{"formula": "TiMoSi2C4", "sg": "P3m1", "xc": "r²SCAN", "remark": "doubtful: it includes the strain energy of another functional's geometry", "formation enthalpy [eV atom⁻¹]": -0.08}
{"formula": "Ta6CN5", "sg": "Amm2", "xc": "HSE", "remark": "doubtful: it includes the strain energy of another functional's geometry", "formation enthalpy [eV atom⁻¹]": -1.20}
{"formula": "BaWAs₃", "sg": "C2/m", "xc": "vdW-DF-cx", "remark": "doubtful: it includes the strain energy of another functional's geometry", "formation enthalpy [eV atom⁻¹]": -0.21}
{"formula": "Ti₆Co₄Si₃Ge₃", "sg": "Amm2", "xc": "r²SCAN", "formation enthalpy [eV atom⁻¹]": -0.63}
{"formula": "LaAuO₃", "sg": "Pm-3m", "xc": "r²SCAN", "formation enthalpy [eV atom⁻¹]": -1.61}
{"formula": "LiZr₄TiGe₄", "sg": "P4/m", "xc": "rMS-RPBEl", "remark": "doubtful: it includes the strain energy of another functional's geometry", "formation enthalpy [eV atom⁻¹]": -0.77}
{"formula": "TaAg₃", "sg": "Pm-3m", "xc": "SevenNet-0 (machine-learned potential)", "formation enthalpy [eV atom⁻¹]": 0.41}
{"formula": "Pd₃Cu₇", "sg": "C2/m", "xc": "r2SCAN+D3(BJ)", "formation enthalpy [eV atom⁻¹]": -0.10}
{"formula": "Na2LiSbS4", "sg": "C2", "xc": "GGA-PBEsol", "formation enthalpy [eV atom⁻¹]": -0.75}
{"formula": "Co₃Ga", "sg": "Fm-3m", "xc": "r²SCAN", "formation enthalpy [eV atom⁻¹]": -0.12}
{"formula": "C₁₀H₄As₂S₂", "sg": "P2₁/c", "xc": "HSE06+D3(BJ)", "remark": "doubtful: it includes the strain energy of another functional's geometry", "formation enthalpy [eV atom⁻¹]": 0.41}
{"formula": "Ni₈AuInSn₂", "sg": "P3m1", "xc": "r²SCAN", "remark": "doubtful: it includes the strain energy of another functional's geometry", "formation enthalpy [eV atom⁻¹]": -0.01}